DFT results

polar orthorhombic Hf0.5Zr0.5O2 (Pca2₁) with N on 3.12% of anion sites, charge-compensated by vacancies on 1.56% of O sites, zero external stress, single Hf16Zr16O61N2 SQS cell, concerted ferroelectric switching by O migration across the cation layers via Pbcm
functional: DFT-PBEsol
remark: the same calculation in r2SCAN+rVV10 missed its lab check; real films switch at far lower fields
forward-switching intrinsic E_c, from the steepest gradient of the energy–polarization path: 19.0 MV/cm
intrinsic coercive field from max. dE/dP along the path, backward switching: 18.5 MV/cm

calcium-doped ZrO2 in the polar Pca2_1 phase, Ca on 3.12% of cation sites with compensating V_O on 1.56% of O sites, (001) thin film, in-plane biaxial strain +2%, one Zr31CaO63 quasirandom supercell, homogeneous ferroelectric switching along the polar/spacer layer-exchange path
functional: DFT-PBEsol
remark: the same calculation in r2SCAN+rVV10 missed its lab check; real films switch at far lower fields
forward-switching intrinsic E_c, from the steepest gradient of the energy–polarization path: 23.3 MV/cm
intrinsic coercive field from max. dE/dP along the path, backward switching: 15.5 MV/cm

polar orthorhombic (Pca21) ZrO2 with Ga on 6.25% of the cation sites and Ta on 6.25% of the cation sites, zero external stress, single Zr28Ga2Ta2O64 SQS cell, concerted ferroelectric switching by O migration across the cation layers via Pbcm
functional: DFT-PBEsol
remark: the same calculation in r2SCAN+rVV10 missed its lab check; real films switch at far lower fields
forward-switching intrinsic E_c, from the steepest gradient of the energy–polarization path: 13.2 MV/cm
intrinsic coercive field from max. dE/dP along the path, backward switching: 12.4 MV/cm

polar o-HfO2 with 25% of the cations replaced by Ti, fully relaxed, one Hf24Ti8O64 SQS, uniform switching through the tetragonal P4_2/nmc structure
functional: DFT (LDA)
remark: the same calculation in r2SCAN+rVV10 missed its lab check; the tetragonal structure is no minimum here, so the path may pass by others; real films switch at far lower fields
forward-switching intrinsic E_c, from the steepest gradient of the energy–polarization path: 15.4 MV/cm
intrinsic coercive field from max. dE/dP along the path, backward switching: 13.1 MV/cm